Relaxed structures from a DFT study of the etch step (*Si)GeCl3 → *SiCl + GeCl2(g) (GeCl2 leaving; once the site has reacted with 2 HCl) on Si0.5Ge0.5(100)-(2×1), with one Cl on each dimer atom

They can include metastable forms, forms that only their symmetry keeps from distorting, and reference structures, such as a clean host or a free molecule. Many lattices were held, and may come from another functional. Learned potentials proposed many of the starting structures, and made any amorphous part.

A slab (10 Cl, 28 Ge, 18 H and 28 Si atoms), relaxed in r2SCAN+rVV10 with the first 32 atoms held:
84
Lattice="11.0667 0 0 0 11.0667 0 0 0 25" pbc="T T F"
H 3.596 0.844 6.008
H 9.13 0.837 6.005
H 4.705 1.918 6.013
H 10.255 1.961 6.027
H 0.814 3.578 6.035
H 6.37 3.603 6.013
H 1.926 4.693 6.019
H 7.489 4.716 6.039
H 9.122 6.337 6.039
H 3.593 6.367 6
H 4.722 7.495 6.027
H 10.248 7.492 6.04
H 0.82 9.111 6.042
H 6.348 9.117 6.04
H 1.931 10.231 6.012
H 7.464 10.232 6.009
Ge 2.767 0 6.954
Ge 8.3 0 6.954
Si 0 2.767 6.954
Ge 5.533 2.767 6.954
Ge 2.767 5.533 6.954
Si 8.3 5.533 6.954
Si 0 8.3 6.954
Si 5.533 8.3 6.954
Si 1.383 1.383 8.337
Ge 6.917 1.383 8.337
Si 4.15 4.15 8.337
Ge 9.683 4.15 8.337
Si 1.383 6.917 8.337
Si 6.917 6.917 8.337
Ge 4.15 9.683 8.337
Ge 9.683 9.683 8.337
Si 2.731 2.803 9.665
Si 0.049 5.529 9.703
Ge 5.541 5.525 9.718
Si 8.261 8.309 9.688
Si 5.567 11.043 9.708
Ge 0.002 0.027 9.773
Ge 8.341 2.725 9.771
Ge 2.71 8.303 9.751
Ge 4.13 1.369 10.974
Si 6.943 4.128 11.046
Ge 9.652 6.91 11.011
Si 1.364 4.128 11.104
Si 9.713 1.381 11.221
Ge 4.148 6.942 11.169
Si 1.345 9.689 11.15
Ge 6.936 9.687 11.18
Si 8.279 5.502 12.341
Ge 5.569 2.735 12.374
Si 2.793 11.056 12.375
Si 0.038 2.749 12.529
Ge 2.727 5.513 12.55
Ge 10.972 8.298 12.528
Si 5.522 8.319 12.576
Ge 8.35 0.028 12.706
Si 6.953 6.852 13.727
Si 1.511 1.368 13.782
Ge 4.264 4.154 13.849
Ge 9.664 4.189 13.82
Si 4.141 9.776 13.841
Ge 6.838 1.434 14.045
Ge 1.32 6.929 13.958
Si 9.837 9.774 14.092
H 8.034 7.684 14.305
Ge 3.317 2.291 15.073
Si 6.033 5.164 15.082
Ge 2.321 8.845 15.089
Si 0.7 10.707 15.117
Si 4.954 0.479 15.162
Ge 7.753 3.422 15.155
Si 10.755 5.763 15.22
H 9.665 6.71 15.554
Ge 8.81 9.303 16.244
Cl 6.923 8.361 16.674
Cl 8.459 0.255 16.905
Cl 0.433 4.966 16.935
Cl 0.674 0.315 17.048
Cl 5.38 5.547 16.978
Cl 2.978 2.828 17.141
Cl 2.858 8.315 17.12
Cl 5.092 0.088 17.157
Cl 8.255 3.38 17.267
Cl 10.165 8.417 17.661

A slab (10 Cl, 28 Ge, 18 H and 28 Si atoms), relaxed in r2SCAN+rVV10 with the first 32 atoms held:
84
Lattice="11.0667 0 0 0 11.0667 0 0 0 27.5" pbc="T T F"
H 3.596 0.844 6.008
H 9.13 0.837 6.005
H 4.705 1.918 6.013
H 10.255 1.961 6.027
H 0.814 3.578 6.035
H 6.37 3.603 6.013
H 1.926 4.693 6.019
H 7.489 4.716 6.039
H 9.122 6.337 6.039
H 3.593 6.367 6
H 4.722 7.495 6.027
H 10.248 7.492 6.04
H 0.82 9.111 6.042
H 6.348 9.117 6.04
H 1.931 10.231 6.012
H 7.464 10.232 6.009
Ge 2.767 0 6.954
Ge 8.3 0 6.954
Si 0 2.767 6.954
Ge 5.533 2.767 6.954
Ge 2.767 5.533 6.954
Si 8.3 5.533 6.954
Si 0 8.3 6.954
Si 5.533 8.3 6.954
Si 1.383 1.383 8.337
Ge 6.917 1.383 8.337
Si 4.15 4.15 8.337
Ge 9.683 4.15 8.337
Si 1.383 6.917 8.337
Si 6.917 6.917 8.337
Ge 4.15 9.683 8.337
Ge 9.683 9.683 8.337
Si 2.731 2.803 9.664
Si 0.047 5.53 9.703
Ge 5.538 5.527 9.718
Ge 2.71 8.303 9.749
Si 8.259 8.31 9.686
Si 5.567 11.043 9.707
Ge 0.001 0.027 9.767
Ge 8.34 2.726 9.773
Ge 4.132 1.37 10.971
Si 6.942 4.13 11.046
Ge 9.65 6.913 11.01
Si 1.364 4.128 11.101
Si 1.345 9.692 11.144
Si 9.715 1.378 11.218
Ge 4.143 6.939 11.166
Ge 6.935 9.685 11.179
Si 8.278 5.505 12.34
Ge 5.572 2.732 12.373
Si 2.794 11.056 12.368
Si 0.041 2.746 12.524
Ge 10.975 8.303 12.521
Ge 2.727 5.51 12.551
Si 5.518 8.314 12.57
Ge 8.354 0.023 12.704
Si 6.95 6.855 13.728
Si 1.517 1.368 13.778
Ge 4.268 4.151 13.848
Ge 9.665 4.186 13.811
Si 4.139 9.773 13.83
Ge 6.845 1.431 14.041
Ge 1.32 6.936 13.952
Si 9.842 9.772 14.095
H 8.02 7.706 14.301
Ge 3.33 2.28 15.071
Si 6.036 5.161 15.081
Ge 2.324 8.85 15.089
Si 0.703 10.713 15.116
Si 4.964 0.467 15.152
Ge 7.759 3.419 15.151
Si 10.761 5.756 15.21
H 9.664 6.688 15.564
Ge 8.852 9.277 16.265
Cl 7.007 8.286 16.746
Cl 8.467 0.223 16.925
Cl 0.466 4.941 16.904
Cl 0.676 0.341 17.04
Cl 5.374 5.533 16.977
Cl 5.11 0.042 17.139
Cl 3.009 2.804 17.147
Cl 2.877 8.304 17.112
Cl 8.268 3.368 17.262
Cl 10.267 8.415 17.639

A slab (10 Cl, 28 Ge, 18 H and 28 Si atoms), relaxed in r2SCAN+rVV10 with the first 32 atoms held:
84
Lattice="11.0667 0 0 0 11.0667 0 0 0 27.5" pbc="T T F"
H 3.596 0.844 6.008
H 9.13 0.837 6.005
H 4.705 1.918 6.013
H 10.255 1.961 6.027
H 0.814 3.578 6.035
H 6.37 3.603 6.013
H 1.926 4.693 6.019
H 7.489 4.716 6.039
H 9.122 6.337 6.039
H 3.593 6.367 6
H 4.722 7.495 6.027
H 10.248 7.492 6.04
H 0.82 9.111 6.042
H 6.348 9.117 6.04
H 1.931 10.231 6.012
H 7.464 10.232 6.009
Ge 2.767 0 6.954
Ge 8.3 0 6.954
Si 0 2.767 6.954
Ge 5.533 2.767 6.954
Ge 2.767 5.533 6.954
Si 8.3 5.533 6.954
Si 0 8.3 6.954
Si 5.533 8.3 6.954
Si 1.383 1.383 8.337
Ge 6.917 1.383 8.337
Si 4.15 4.15 8.337
Ge 9.683 4.15 8.337
Si 1.383 6.917 8.337
Si 6.917 6.917 8.337
Ge 4.15 9.683 8.337
Ge 9.683 9.683 8.337
Si 2.725 2.806 9.665
Si 0.052 5.523 9.706
Ge 5.539 5.53 9.717
Si 8.262 8.298 9.682
Si 5.559 11.041 9.71
Ge 0.012 0.027 9.76
Ge 8.331 2.749 9.767
Ge 2.712 8.295 9.763
Ge 4.114 1.37 10.973
Ge 9.653 6.898 11.009
Si 1.375 4.133 11.12
Si 6.938 4.15 11.059
Si 9.742 1.421 11.174
Ge 4.154 6.926 11.184
Si 1.33 9.679 11.155
Ge 6.927 9.663 11.164
Ge 5.531 2.765 12.364
Si 8.294 5.507 12.369
Si 2.785 11.041 12.376
Si 0.063 2.749 12.548
Ge 10.931 8.303 12.533
Ge 8.374 0.05 12.573
Ge 2.741 5.502 12.591
Si 5.539 8.28 12.598
Si 1.527 1.346 13.816
Ge 9.667 4.175 13.844
Si 6.919 6.771 13.781
Si 4.136 9.746 13.822
Ge 6.859 1.418 13.907
Ge 4.231 4.099 13.939
Ge 1.317 6.955 13.959
Si 9.807 9.87 14.02
H 7.852 7.514 14.647
Si 5.073 0.402 15.101
Ge 3.367 2.167 15.124
Ge 7.768 3.312 15.144
Si 6.038 5.075 15.125
Ge 2.305 8.88 15.11
Si 0.633 10.707 15.113
Si 10.776 5.763 15.221
H 9.736 6.725 15.664
Cl 8.628 9.453 15.683
Cl 0.522 4.92 16.916
Cl 0.208 0.218 17.032
Cl 5.548 5.663 17.017
Cl 5.555 10.944 17.015
Cl 2.9 8.396 17.142
Cl 2.983 2.551 17.221
Cl 8.315 2.835 17.183
Ge 10.697 7.649 18.219
Cl 8.658 6.853 18.499
Cl 0.498 7.19 20.165

A slab (8 Cl, 27 Ge, 18 H and 28 Si atoms), relaxed in r2SCAN+rVV10 with the first 32 atoms held:
81
Lattice="11.0667 0 0 0 11.0667 0 0 0 27.5" pbc="T T F"
H 3.596 0.844 6.008
H 9.13 0.837 6.005
H 4.705 1.918 6.013
H 10.255 1.961 6.027
H 0.814 3.578 6.035
H 6.37 3.603 6.013
H 1.926 4.693 6.019
H 7.489 4.716 6.039
H 9.122 6.337 6.039
H 3.593 6.367 6
H 4.722 7.495 6.027
H 10.248 7.492 6.04
H 0.82 9.111 6.042
H 6.348 9.117 6.04
H 1.931 10.231 6.012
H 7.464 10.232 6.009
Ge 2.767 0 6.954
Ge 8.3 0 6.954
Si 0 2.767 6.954
Ge 5.533 2.767 6.954
Ge 2.767 5.533 6.954
Si 8.3 5.533 6.954
Si 0 8.3 6.954
Si 5.533 8.3 6.954
Si 1.383 1.383 8.337
Ge 6.917 1.383 8.337
Si 4.15 4.15 8.337
Ge 9.683 4.15 8.337
Si 1.383 6.917 8.337
Si 6.917 6.917 8.337
Ge 4.15 9.683 8.337
Ge 9.683 9.683 8.337
Si 2.725 2.807 9.666
Si 0.056 5.521 9.704
Ge 5.537 5.53 9.715
Si 8.261 8.299 9.678
Si 5.557 11.044 9.711
Ge 0.013 0.029 9.762
Ge 8.332 2.746 9.769
Ge 2.713 8.295 9.766
Ge 4.112 1.373 10.979
Ge 9.656 6.9 10.996
Si 1.378 4.135 11.124
Si 6.934 4.148 11.056
Si 9.75 1.426 11.181
Ge 4.153 6.92 11.188
Si 1.331 9.68 11.156
Ge 6.927 9.666 11.159
Si 8.295 5.51 12.348
Ge 5.524 2.776 12.374
Si 2.781 11.045 12.384
Ge 10.929 8.3 12.523
Ge 8.377 0.049 12.568
Si 0.065 2.765 12.56
Ge 2.736 5.503 12.604
Si 5.54 8.282 12.592
Si 1.534 1.36 13.83
Ge 9.668 4.213 13.84
Si 6.927 6.77 13.758
Si 4.134 9.738 13.82
Ge 6.866 1.419 13.897
Ge 4.221 4.099 13.969
Ge 1.296 6.956 13.961
Si 9.81 9.864 14.008
H 7.876 7.49 14.629
Si 5.095 0.382 15.085
Ge 3.391 2.142 15.149
Ge 7.778 3.318 15.124
Si 6.053 5.081 15.111
Ge 2.286 8.883 15.102
Si 0.627 10.717 15.102
Si 10.846 5.699 15.28
Cl 8.664 9.411 15.685
H 9.888 6.595 15.975
Cl 0.791 4.584 16.665
Cl 0.195 0.205 17.022
Cl 5.645 5.716 17.016
Cl 5.594 10.884 16.987
Cl 8.323 2.86 17.173
Cl 2.77 8.386 17.158
Cl 3.117 2.417 17.284

A slab (8 Cl, 27 Ge, 18 H and 28 Si atoms), relaxed in r2SCAN+rVV10 with the first 32 atoms held:
81
Lattice="11.0667 0 0 0 11.0667 0 0 0 27.5" pbc="T T F"
H 3.596 0.844 6.008
H 9.13 0.837 6.006
H 4.704 1.918 6.013
H 10.255 1.961 6.027
H 0.814 3.578 6.035
H 6.37 3.603 6.013
H 1.926 4.693 6.019
H 7.489 4.716 6.039
H 9.122 6.337 6.039
H 3.593 6.368 6
H 4.722 7.494 6.027
H 10.248 7.492 6.04
H 0.82 9.111 6.042
H 6.348 9.117 6.04
H 1.931 10.231 6.012
H 7.464 10.232 6.009
Ge 2.767 0 6.954
Ge 8.3 0 6.954
Si 0 2.767 6.954
Ge 5.533 2.767 6.954
Ge 2.767 5.533 6.954
Si 8.3 5.533 6.954
Si 0 8.3 6.954
Si 5.533 8.3 6.954
Si 1.383 1.383 8.337
Ge 6.917 1.383 8.337
Si 4.15 4.15 8.337
Ge 9.683 4.15 8.337
Si 1.383 6.917 8.337
Si 6.917 6.917 8.337
Ge 4.15 9.683 8.337
Ge 9.683 9.683 8.337
Si 2.725 2.807 9.666
Si 0.056 5.521 9.704
Ge 5.537 5.529 9.715
Si 8.261 8.299 9.677
Si 5.556 11.044 9.711
Ge 0.013 0.027 9.761
Ge 8.333 2.745 9.768
Ge 2.713 8.294 9.765
Ge 4.112 1.372 10.979
Ge 9.653 6.899 10.997
Si 1.379 4.135 11.123
Si 6.933 4.146 11.056
Si 9.75 1.424 11.179
Ge 4.152 6.918 11.188
Si 1.331 9.679 11.156
Ge 6.926 9.664 11.157
Ge 5.525 2.772 12.375
Si 8.292 5.508 12.35
Si 2.78 11.046 12.384
Ge 10.929 8.298 12.524
Ge 8.378 0.045 12.566
Si 0.066 2.762 12.557
Ge 2.736 5.501 12.606
Si 5.54 8.28 12.59
Si 1.535 1.361 13.831
Ge 9.669 4.209 13.836
Si 6.926 6.77 13.762
Si 4.134 9.737 13.817
Ge 6.867 1.414 13.899
Ge 4.225 4.098 13.97
Ge 1.296 6.952 13.962
Si 9.813 9.865 14.007
H 7.873 7.5 14.625
Si 5.093 0.38 15.085
Ge 7.782 3.314 15.123
Si 6.057 5.078 15.115
Ge 2.289 8.88 15.098
Si 0.631 10.714 15.101
Ge 3.39 2.144 15.152
Si 10.84 5.698 15.279
Cl 8.668 9.416 15.685
H 9.874 6.602 15.954
Cl 0.763 4.593 16.686
Cl 0.206 0.199 17.023
Cl 5.647 5.705 17.021
Cl 5.585 10.88 16.987
Cl 8.328 2.862 17.173
Cl 2.779 8.377 17.152
Cl 3.111 2.43 17.285
